Computed values

compound; system; functional; remark; result
Nb at the coincidence interface of Mo(110) with TiN(001); one solute atom per 0.84 nm², matched at 12:10 surface cells, rotated by 26.2°, TiN strained by -1.9% and -4.1%; RPBE; "the same calculation in r2SCAN missed its lab check; an idealized interface, with no sites tried inside the TiN; the fracture surfaces are metastable"; Rice-Wang ΔW_sep per solute, solute retained on the cleaved TiN surface (< 0 embrittling) 4.49 eV
Si substituting for Al at the metastable form of the Σ5 (310)[001] symmetric tilt grain boundary in θ-CuAl2; one solute atom per 0.91 nm²; PBEsol; not checked against measurements; Rice-Wang change in work of separation per solute atom, solute left in its as-cleaved position (negative if embrittling) 0.22 eV
Cl substituting for Al at the Σ11 (113)[1-10] symmetric tilt grain boundary in L12 Al3Sc; one solute atom per 1.11 nm²; PBEsol; not checked against measurements; Rice-Wang change in work of separation per solute atom, solute left in its as-cleaved position (negative if embrittling) -2.05 eV
Ru at the Σ5 (001) twist grain boundary in fcc Cu; areal solute density 1/0.64 nm⁻²; RPBE; only its sign in r2SCAN was checked against measurements; free-surface minus interface segregation energy per solute atom (Rice-Wang, negative = embrittling), with the most stable site on either fracture surface -0.08 eV
interstitial F at the (112)[1-10] symmetric tilt grain boundary in C11b MoSi2; areal solute density 1/0.82 nm⁻²; RPBE; not checked against measurements; free-surface minus interface segregation energy per solute atom (Rice-Wang, negative = embrittling), with the most stable site on either fracture surface -3.07 eV
carbon incorporated interstitially at the coincidence phase boundary between (110)-oriented tetragonal WSi2 and Si-terminated, (111)-oriented cubic (3C) SiC; areal solute density 1/0.71 nm⁻², commensurate 4:9 surface cells, θ = 0.2°, ε(SiC) = -1.7%, -2.5%; PBEsol; "the same calculation in r2SCAN missed its lab check; an idealized interface, with no sites tried inside the SiC"; Rice-Wang ΔW_sep per solute, solute retained on the cleaved WSi2 surface (< 0 embrittling) -0.21 eV
C at the Σ3 (110) twist grain boundary in bcc Mo; one solute atom per 0.84 nm²; RPBE; only its sign in r2SCAN was checked against measurements; free-surface minus interface segregation energy per solute atom (Rice-Wang, negative = embrittling), with the most stable site on either fracture surface -0.39 eV
Rh-site S at the coincidence interface of RhAl(110) on O-terminated α-quartz SiO2(0001); areal solute density 1/1.25 nm⁻², commensurate 10:6 surface cells, θ = 0°, ε(SiO2) = 0.9%, -1.1%; r²SCAN; "this method missed its lab check; an idealized interface, with no sites tried inside the SiO2; the partner has distorted; the fracture surfaces are metastable; the conductor would break within itself first; the bare oxygen-rich face may have a lower form"; "Rice-Wang ΔW_sep per solute, solute retained on the cleaved RhAl surface (< 0 embrittling) -0.72 eV; ΔW_sep/A, solute on the RhAl fracture surface -0.09 J/m^2"
Sn at the Cu(111)/N-terminated wurtzite AlN(000-1) coincidence interface; areal solute density 1/0.72 nm⁻², commensurate 13:9 surface cells, θ = 13.9°, ε(AlN) = -2.2%, -2.2%; RPBE; "the same calculation in r2SCAN missed its lab check; an idealized interface, with no sites tried inside the AlN; the fracture surfaces are metastable; the conductor would break within itself first"; Rice-Wang strengthening energy per solute atom (positive = strengthening, negative = embrittling), solute remaining on the Cu surface -0.83 eV
interstitial C at the Σ3 (111)[1-10] symmetric tilt grain boundary in RhAl with the CsCl structure; areal solute density 1/0.61 nm⁻²; r²SCAN; "not checked against measurements; the fracture surfaces are metastable"; "free-surface minus interface segregation energy per solute atom (Rice-Wang, negative = embrittling), with the most stable site on either fracture surface -1.20 eV; W_sep(segregated) − W_sep(clean), solute at the lowest-energy site on either fracture surface -0.31 J/m^2; fracture-surface segregation energy, lowest over the sites of both surfaces, relative to interstitial solute in bulk RhAl (negative = attractive) -3.36 eV"
O at the Mo(110)/TaN(0001) coincidence interface with N-terminated WC-type TaN; areal solute density 1/1.05 nm⁻², commensurate 15:14 surface cells, θ = 0.4°, ε(TaN) = 1.4%, -0.7%; RPBE; "the same calculation in r2SCAN missed its lab check; an idealized interface, with no sites tried inside the TaN; the fracture surfaces are metastable"; Rice-Wang ΔW_sep per solute, solute retained on the cleaved TaN surface (< 0 embrittling) -1.56 eV
Mn impurity at the coincidence-matched Cu(111)/bilayer-graphene heterointerface; one solute atom per 0.66 nm², matched at 12:13 surface cells, rotated by 16.1°, graphene strained by -1.5% and -1.5%; r2SCAN+rVV10; "the same calculation in r2SCAN missed its lab check; an idealized interface, with no sites tried inside the graphene"; "Rice-Wang strengthening energy per solute atom (positive = strengthening, negative = embrittling), solute remaining on the Cu surface -0.06 eV; solute-induced change in work of separation, with the solute on the Cu side after fracture -0.01 J/m^2"
C at the fcc Ir Σ5 (210)[001] symmetric tilt GB; areal solute density 1/0.83 nm⁻²; RPBE; "only its sign in r2SCAN was checked against measurements; the fracture surfaces are metastable"; free-surface minus interface segregation energy per solute atom (Rice-Wang, negative = embrittling), with the most stable site on either fracture surface -1.16 eV
Ta at the (11-23)[1-100] symmetric tilt grain boundary in hcp Ru; one solute atom per 0.83 nm²; r²SCAN; "only its sign was checked against measurements; the host has moments that may be an artifact"; "Rice-Wang change in work of separation per solute atom, solute left in its as-cleaved position (negative if embrittling) 0.58 eV; change in the Griffith work of interfacial separation due to the solute (solute left at the site where cleavage finds it) 0.11 J/m^2"
ruthenium at the coincidence-lattice interface between the (001) faces of Cu and TiN; areal solute density 1/0.83 nm⁻², commensurate 13:9 surface cells, θ = 33.7°, ε(TiN) = 1.5%, 1.5%; PBEsol; "the same calculation in r2SCAN missed its lab check; an idealized interface, with no sites tried inside the TiN"; Rice-Wang strengthening energy per solute atom (positive = strengthening, negative = embrittling), solute remaining on the Cu surface 1.46 eV
S at the Cu(111)/β-Si3N4(0001) coincidence interface; areal solute density 1/0.50 nm⁻², commensurate 9:1 surface cells, θ = 0°, ε(Si3N4) = -0.3%, -0.3%; r²SCAN; "this method missed its lab check; an idealized interface, with no sites tried inside the Si3N4; the conductor would break within itself first; the fracture surfaces are metastable"; "Rice-Wang strengthening energy per solute atom (positive = strengthening, negative = embrittling), solute remaining on the Cu surface -1.74 eV; solute-induced change in work of separation, with the solute on the Cu side after fracture -0.56 J/m^2"
N interstitial at the coincidence-lattice interface between Al3Sc(111) and Ti(0001); area per solute 0.87 nm², surface cell ratio 1:4, relative rotation 0°, residual Ti strain -1.6% / -1.6%; PBEsol; "the same calculation in r2SCAN missed its lab check; an idealized interface, with no sites tried inside the Ti; a lower, rearranged form isn't counted; the conductor would break within itself first"; Rice-Wang strengthening energy per solute atom (positive = strengthening, negative = embrittling), solute remaining on the Ti surface -0.69 eV
interstitial F at the coincidence interface of Al-terminated θ-CuAl2(001) with two sheets of graphene; one solute atom per 1.08 nm², matched at 3:20 surface cells, rotated by 15°, graphene strained by 3.5% and -0.4%; rev-vdW-DF2; "the same calculation in r2SCAN missed its lab check; an idealized interface, with no sites tried inside the graphene"; per-solute change in Griffith work of fracture with the solute retained on the graphene surface (Rice-Wang theory, negative if embrittling) 3.29 eV
interstitial N at the coincidence interface of B20 CoSi(001) with Ti(0001); area per solute 1.15 nm², surface cell ratio 6:15, relative rotation 0°, residual Ti strain 3.4% / -0.5%; RPBE; "the same calculation in r2SCAN missed its lab check; an idealized interface, with no sites tried inside the Ti; the partner has distorted; the interface was relaxed in a higher electronic state; the conductor would break within itself first"; Rice-Wang ΔW_sep per solute, solute retained on the cleaved CoSi surface (< 0 embrittling) 2.33 eV
S substituting for Ti at the coincidence interface of C54 TiSi2(001) with bcc Ta(110); one solute atom per 1.18 nm², matched at 6:15 surface cells, rotated by 10.7°, Ta strained by 1.6% and 0.2%, with a the shortest axis and c the longest; r²SCAN; "this method missed its lab check; an idealized interface, with no sites tried inside the Ta; the conductor would break within itself first"; "Rice-Wang ΔW_sep per solute, solute retained on the cleaved TiSi2 surface (< 0 embrittling) -1.39 eV; ΔW_sep/A, solute on the TiSi2 fracture surface -0.19 J/m^2"
Cl at the Σ5 (001) twist grain boundary in fcc Rh; areal solute density 1/0.72 nm⁻²; RPBE; only its sign in r2SCAN was checked against measurements; free-surface minus interface segregation energy per solute atom (Rice-Wang, negative = embrittling), with the most stable site on either fracture surface -3.52 eV
Th at the coherent interface of Ir(111) with Ru(0001); one solute atom per 0.77 nm², matched at 1:1 surface cells, rotated by 0°, Ru strained by 0.5% and 0.5%; RPBE; "the same calculation in r2SCAN missed its lab check; an idealized interface, with no sites tried inside the Ru; the conductor would break within itself first"; Rice-Wang strengthening energy per solute atom (positive = strengthening, negative = embrittling), solute remaining on the Ru surface -2.20 eV
Cl substituting for Co at the coincidence interface of Si-terminated CoSi2(111) with two sheets of graphene; one solute atom per 1.10 nm², matched at 3:7 surface cells, rotated by 10.9°, graphene strained by 0.1% and 0.1%; rev-vdW-DF2; "the same calculation in r2SCAN missed its lab check; an idealized interface, with no sites tried inside the graphene"; per-solute change in Griffith work of fracture with the solute retained on the graphene surface (Rice-Wang theory, negative if embrittling) 1.82 eV
interfacial fluorine interstitial in coincidence-matched CoSi2(111)/Ru(0001) with the CoSi2 slab terminated by Si; area per solute 0.86 nm², surface cell ratio 7:13, relative rotation 5.2°, residual Ru strain 2% / 2%; r²SCAN; "this method missed its lab check; an idealized interface, with no sites tried inside the Ru; the conductor would break within itself first"; "Rice-Wang strengthening energy per solute atom (positive = strengthening, negative = embrittling), solute remaining on the Ru surface -2.63 eV; solute-induced change in work of separation, with the solute on the Ru side after fracture -0.49 J/m^2"
C54 TiSi2 with Sn substituted on Si sites at the (011) twin boundary; area per solute 1.13 nm², axis convention a < b < c; RPBE; not checked against measurements; free-surface minus interface segregation energy per solute atom (Rice-Wang, negative = embrittling), with the most stable site on either fracture surface -1.64 eV
Mo solute at the Ru(0001)∥bcc-Ta(110) CSL interface; area per solute 0.76 nm², surface cell ratio 6:5, relative rotation 19.5°, residual Ta strain 0.2% / -1.8%; PBEsol; "the same calculation in r2SCAN missed its lab check; an idealized interface, with no sites tried inside the Ta; the conductor would break within itself first"; Rice-Wang strengthening energy per solute atom (positive = strengthening, negative = embrittling), solute remaining on the Ta surface 1.73 eV
Si substituting for Al at the Σ7 (321)[-111] symmetric tilt grain boundary in CsCl-type RuAl; areal solute density 1/1.00 nm⁻²; PBEsol; not checked against measurements; free-surface minus interface segregation energy per solute atom (Rice-Wang, negative = embrittling), with the most stable site on either fracture surface 0.25 eV
Ag substituting for Ni at the Σ5 (310)[001] symmetric tilt grain boundary in CsCl-type NiAl; one solute atom per 0.78 nm²; RPBE; not checked against measurements; Rice-Wang change in work of separation per solute atom, solute left in its as-cleaved position (negative if embrittling) -0.44 eV
Th at the coincidence interface of Ir(111) with N-terminated WC-type TaN(0001); one solute atom per 1.02 nm², matched at 16:13 surface cells, rotated by 13.9°, TaN strained by 2.7% and 2.7%; RPBE; "the same calculation in r2SCAN missed its lab check; an idealized interface, with no sites tried inside the TaN; the fracture surfaces are metastable"; Rice-Wang ΔW_sep per solute, solute retained on the cleaved TaN surface (< 0 embrittling) -0.20 eV
chlorine at the Mo(110)//bcc Ta(110) coincidence interphase boundary; area per solute 0.63 nm², surface cell ratio 9:8, relative rotation 19.5°, residual Ta strain 1.1% / 1.1%; r²SCAN; "this method missed its lab check; an idealized interface, with no sites tried inside the Ta; an atom of the conductor has entered the other material"; "Rice-Wang strengthening energy per solute atom (positive = strengthening, negative = embrittling), solute remaining on the Ta surface -6.07 eV; solute-induced change in work of separation, with the solute on the Ta side after fracture -1.54 J/m^2"
Cl substituting for Co at the coincidence interface of Si-terminated CoSi2(111) with Ta-terminated WC-type TaN(0001); areal solute density 1/0.86 nm⁻², commensurate 7:12 surface cells, θ = 10.9°, ε(TaN) = -2.2%, -2.2%; PBEsol; "the same calculation in r2SCAN missed its lab check; an idealized interface, with no sites tried inside the TaN; the conductor would break within itself first"; Rice-Wang ΔW_sep per solute, solute retained on the cleaved TaN surface (< 0 embrittling) -4.21 eV
F interstitial at the CoSi2(111)/3C-SiC(111) coincidence interface with both sides Si-terminated; areal solute density 1/1.10 nm⁻², commensurate 9:13 surface cells, θ = 13.9°, ε(SiC) = 1.5%, 1.5%; r²SCAN; "this method missed its lab check; an idealized interface, with no sites tried inside the SiC; includes a transfer of charge that parted faces wouldn't have"; "Rice-Wang ΔW_sep per solute, solute retained on the cleaved SiC surface (< 0 embrittling) -3.09 eV; ΔW_sep/A, solute on the SiC fracture surface -0.45 J/m^2"